r²SCAN run on Al2 As3 In1 (space group P3m1, #156) finished: C13 = 35.90 GPa, C33 = 139.7 GPa, C44 = 33.73 GPa, νH = 0.265, empirical Vickers hardness estimate = 5.822 GPa, isotropic aggregate VP = 5.225 km s⁻¹
PBEsol run on HZO (space group I-4m2, #119) finished: ρ = 6.602 g/cm³, nearest-neighbor distance averaged over all atoms = 2.057 Å, a-axis length = 3.986 Å, unit-cell edge length c = 10.56 Å, avg. NN distance at the Zr site (6 neighbors) = 2.092 Å
LDA run on Mo2 P4 Ta1 W1 (space group Pmm2, #25) (remark: doubtful: it includes the strain energy of another functional's geometry) finished: ΔEf = -0.77 eV atom⁻¹
PBEsol run on T2-MgAl2C2, (0001) biaxial strain, ε = +2.4% finished: (0001) out-of-plane strain = -1.011 %
PET-OMat-S (machine-learned potential) run on C3 Si5 (space group P-43m, #215), (001) biaxial strain, ε = -1.5% finished: volume = 12.4 A^3/atom
PBE+U run on Ca3 Ni2 O5 (space group Cm, #8) finished: volume = 12.7 A^3/atom
LDA run on C1 Fe6 Hf3 Sn2 (space group P-3m1, #164) finished: computed energy band gap = 0.00 eV
LDA run on tin dioxide, ultrathin sheet finished: electron affinity (EA) = 5.98 eV
PBE run on Cr1 Mo1 N2 (space group Pnnm, #58) (remark: doubtful: the cells may differ in a second way, such as a distortion that only some of them made, so their differences needn't come from the stated change) finished: D(E) averaged from about 0.4 eV below to about 0.4 eV above EF = 0.628 states/eV per atom, configurational energy (Cc ordering taken as zero) = 4.330 meV per atom
PET-MAD-S 1.6 (machine-learned potential) run on lithium nitrate (space group R-3c, #167), +1% strain applied along the [11-20] axis finished: energy relative to the unstrained structure = 0.297 meV per atom, uniaxial normal stress (compression negative) = 0.950 GPa
PBEsol run on Ba2 Ca1 S6 W1 (space group I4/m, #87) finished: ρ = 4.747 g/cm³, nearest-neighbor distance averaged over all atoms = 2.551 Å, a-axis length = 6.868 Å, unit-cell edge length c = 10.25 Å, avg. 1NN shell distance (S site) = 2.371 Å
Tersoff (force field) run on Ge1 Si1 (space group Ama2, #40), -1% strain applied along the [010] axis finished: frequency of the lowest Γ-point optical mode (negative values denote imaginary frequencies) = 125.7 cm^-1
r²SCAN run on O7 Sc1 Si2 Y1 (space group C2, #5), (001) biaxial strain, ε = +1.5% (remark: doubtful) finished: direction-averaged hole mass mh (harmonic mean) = 2.232 m_0
PET-OMat-S+D3(BJ) (machine-learned potential) run on Br7 Cl1 Ta1 Y1 (space group P1, #1), (100) biaxial strain, ε = -1.2% finished: volume = 32.2 A^3/atom
LDA run on As1 Sb6 Si1 Zr10 (space group P-31m, #162) finished: a-axis length = 8.516 Å, unit-cell edge length c = 5.775 Å, ρ = 7.993 g/cm³, nearest-neighbor distance averaged over all atoms = 2.796 Å, shortest Zr–X distance (X in the first shell) = 2.656 Å, longest Zr–X distance (X = first-shell neighbor) = 3.111 Å
PBEsol run on Al1 B2 N3 (space group Cmc21, #36) finished: a-axis length = 2.715 Å, unit-cell parameter b = 14.66 Å, unit-cell edge length c = 4.339 Å, ρ = 3.485 g/cm³, nearest-neighbor distance averaged over all atoms = 1.609 Å